Calculated properties

hybrid DFT (HSE06) predicts that a defect pair of La replacing Al and Y replacing Al in α-aluminum(III) oxide (charge +1, spin 1/2, about C1 symmetry, nucleus: O with 3 Al at 1.87 to 1.97 Å, 1 O at 2.12 Å and 1 Y at 2.51 Å, with the most spin) has a ¹⁷O HFC principal value A_ii (lowest in magnitude) of 16.1 MHz, a ¹⁷O HFC principal value A_ii (second largest in magnitude) of 16.2 MHz, a ¹⁷O principal hyperfine coupling constant (largest in magnitude) of -218 MHz and a core spin-polarisation contribution to A_iso(¹⁷O) of 65.8 MHz. HSE06 on r2SCAN+rVV10 geometries predicts that the AbC AbC-stacked SnSSe/ZrS2 heterobilayer with SnSSe on top, ordered Se-Sn-S from the bottom (site letters run upward, cations lowercase and anions uppercase, layers constrained to equal in-plane lattice constants) (remark: not checked against measurements) has a computed band-gap energy of 1.41 eV. RPBE//rev-vdW-DF2 predicts that the elementary step SiH3Cl* → SiH3* + Cl* on tetragonal MoSi2(112) (Si termination) with C6H6 pre-adsorbed at 1.8 per nm² (surface cell area 1.65 nm²) has a transition-state energy relative to the gas-phase reactant of 0.99 eV. r2SCAN+rVV10 predicts that one He atom in amorphous La2Si2O7 (at one cell's lowest site, centred 2.43 Å from the nearest atom of the undisturbed glass, closest contact He to O 2.54 Å, at rest) (remark: a learned potential made the glass) has a He Bader charge of -0.02 e, a maximum displacement magnitude among the glass matrix atoms of 0.15 Å and an energy cost of deforming the glass of 0.02 eV. hybrid DFT (HSE06) predicts that Ga on P's site in zinc-blende GaP (F-43m) (charge +1, spin 3/2, about Td symmetry, nucleus: Ga with 3 P at 2.34 Å and 1 Ga at 2.54 Å, 2.54 Å from the atom with the most spin, mean of 4 alike) (remark: the ground state is unsure) has a Voronoi atomic spin population ρ of 0.226 electrons, a local s-channel spin population (PAW-sphere projection) of 0.017 electrons, a site-projected net spin of p character (PAW sphere) of 0.163 electrons and a d contribution to the site's PAW-sphere spin magnetisation of 0.025 electrons. r2SCAN on r2SCAN+rVV10 geometries predicts that a free-standing (001) film of 5 cation layers cut from β (C2/m) Ga2O3 (indexed on a 12.2 × 3.0 × 5.8 Å cell, bare) (remark: not checked against measurements) has a magnitude of the vacuum-level step across the film of 1.32 eV. DD-PBE0 on HSE06 geometries predicts that Rh replacing Hf in ordered Hf0.5Zr0.5O2 (Pc, monoclinic) (polar orthorhombic phase, Hf and Zr in alternate (001) planes, charge -2, spin 1/2, about C1 symmetry, nucleus: Zr with 7 O at 1.96 to 2.29 Å, 3.49 Å from the atom with the most spin) (remark: hardly checked against measurements for such a metal; the isotropic part is numerically unsure by about 3 MHz; the isotropic part lacks core polarization) has a ⁹¹Zr isotropic hyperfine coupling constant of 1.42 MHz. r2SCAN-D4//ωB97X-D3(BJ) predicts that the gas-phase protolysis TiCpCl3 + HCl → TiCl4 + CpH (remark: the same calculation in ωB97M-V missed its lab check on transition metals' reaction enthalpies) has an enthalpy of reaction at 298 K of 18.2 kJ/mol. r2SCAN ΔSCF on r2SCAN+rVV10 geometries gives a C atom (bonded to 3 H and C; one of 2 alike) of intact adsorbed acetylacetone (enol) on pristine Si0.5Ge0.5(100) with buckled dimers in a p(2×2) arrangement (surface coverage 0.82 nm⁻²) (remark: not checked against measurements; one random arrangement of the alloy) a C 1s binding energy shift referenced to gas-phase 2,4-pentanedione (C bonded to 3 H and C), mean over 2 such atoms of -1.42 eV, an initial-state part of the C 1s shift (relative to C bonded to 3 H and C in gaseous Hacac, a mean over 2 such atoms) of 0.25 eV and a final-state (screening) part of the C 1s shift (relative to C bonded to 3 H and C in gaseous Hacac, a mean over 2 such atoms) of -1.67 eV. ωB97X-D3(BJ) gives MoOCl3 + HI → Mo(OH)Cl3I (addition, gas phase) an atomic charge of Mo in the first reactant from Hirshfeld population analysis of 0.76 e, an internuclear distance of the reacting H–I bond in the second reactant of 1.61 Å and a Mayer bond order of the second reactant's reacting hydrogen–iodine bond of 0.99. DFT (r2SCAN) gives a Zn atom (with a share of the trapped electrons; neighbours O at 1.96, 1.99 and 2.08 Å; nearest metal In at 2.82 Å; 4.08 Å from the defect) at interstitial H (charge -1; as a hydroxyl; nearest metals Zn at 2.5 Å, In at 2.5 Å, Zn at 2.5 Å, In at 2.9 Å and Zn at 3.1 Å) in a-In-Zn-O (cation ratio In:Zn = 2:1) (remark: not checked against measurements; a learned potential made the glass; it may ionize in a larger cell; metals trap two of the electrons, and in HSE06 such forms are almost never as stable as charge +1; without the cell's charged background, about 0.2 eV higher per unit of positive charge; with the core hole its sign may differ) an initial-state Zn 1s core-level shift (CLS) from the mean Zn binding energy in the defect-free film of 0.59 eV and a Zn 1s binding energy shift in the initial-state approximation, relative to the same atom without the defect of 0.77 eV. rev-vdW-DF2 + harmonic transition-state theory predicts that outward diffusion of N at the Nb(110) surface (1.6 N atoms/nm², from its most stable site 2.15 to 4.3 Å deep to that up to 2.15 Å deep) (remark: this method missed its lab check) has a rate constant at 200 °C expressed as log₁₀(k/s⁻¹) of -6.9, a rate constant at 300 °C expressed as log₁₀(k/s⁻¹) of -3.4 and a rate constant at 400 °C expressed as log₁₀(k/s⁻¹) of -0.9.